Simulation summary

crystal	system	functional	remark	result
otherwise clean GaN(11-20)	reaction NH3(g) + C2H5* → NH2* + C2H6(g) (exchange with a surface group; the molecule's H atom bonds to the surface group's C atom, and the rest of the molecule stays on the surface) at a surface Ga atom, a neighbouring N bears H, 1.14 nm² cell	r²SCAN+rVV10	-	Bader charge of the reacting C atom at the transition state -0.53 e
(101) surface of α-cristobalite SiO2 with 4.9 Q³ silanols per nm²	reaction O-W(NtBu)2(NMe2)* + H → O-W(NtBu)2(NMeCH2)* + H2 (hydrogen abstraction by a radical; following O-H* + W(NtBu)2(NMe2)2 → O-W(NtBu)2(NMe2)* + HNMe2; the grafted W is bonded to one O of the surface), in-plane supercell area of 1.63 nm²	r²SCAN+rVV10	charges from the smooth valence density	Bader charge of the reacting C atom at the transition state 0.36 e
otherwise hydrogen-terminated 4H-SiC(11-20) surface	reaction SiH2(g) + CH3* → CH2(SiH3)* (insertion in a surface bond) at a surface Si atom, with H bonded to a neighboring C, cell area 1.07 nm²	r²SCAN+rVV10	charges from the smooth valence density	Bader charge of the reacting C atom at the transition state -0.93 e; Bader charge of the reacting H atom at the transition state -0.34 e; Bader charge of the reacting Si atom at the transition state 1.73 e